Simulation summary

HfZr5N6 in P-62m by r²SCAN => calculated E_gap 0.00 eV
Na2TlAs in P2_1/m, H_i (q = 0) defect, supercell size: 32 atoms, reference: pure elements by r2SCAN+rVV10 (remark: doubtful: it includes the strain energy of another functional's geometry) => ΔE_f 0.68 eV
ZrTiSi in I4/mmm, (001) surface plane, film 7.3 angstroms in thickness by HSE => density of states within about 0.2 eV of the Fermi energy 0.724 states/eV per atom
AgF2H in R-3m, (11-20) surface plane, film 5.5 angstroms in thickness by GGA-PBEsol => conduction band minimum below the vacuum level 3.91 eV
Mg6NiO8 in Fm-3m, Li_i (q = 0) defect, 60 atoms/cell by GGA-PBEsol => total magnetization of the cell 1 μ_B, maximum atom-resolved spin moment 0.642 μ_B
CsRbAg6Se4 in Cm by HSE => average volume per atom 26.4 Å³ per atom
Ta2WMo in Fm-3m, neutral W vacancy, 32-atom cell, from the pure elements by rMS-RPBEl (remark: doubtful: it includes the strain energy of another functional's geometry) => ΔE_f 3.44 eV
Al2B4N5As in Cm, V_Al (q = 0) defect (site 1 of 2), supercell size: 24 atoms, reference: pure elements by GGA-PBEsol => ΔE_f 3.69 eV
Ba3RaTe4 in Pm-3m by HSEsol+SOC => average volume per atom 43.1 Å³ per atom
MgZn7SeTe7 in Pmm2 by GGA-PBEsol => hole effective mass m_h* harmonically averaged over directions 0.205 m_e, shear modulus (VRH average) 22.40 GPa, Young's modulus (Voigt–Reuss–Hill average) 58.43 GPa, maximum phonon frequency at Γ (simulation cell) 279.3 cm^-1, mixing enthalpy with respect to Pmm2 Mg8SeTe7 and Pmm2 Zn8SeTe7 -7.344 meV/atom, Poisson's ratio (Voigt–Reuss–Hill average) 0.304
Cu2Sb2S5 in C2/m by r2SCAN+D3(BJ) => density of states within about 0.2 eV of the Fermi energy 0.555 states/eV per atom
SnGe5SeTe5 in P1, Sb_Sn defect, on 1 of 4 sublattice sites by BLYP (remark: doubtful: it includes the strain energy of another functional's geometry) => ΔE_sub 1.26 eV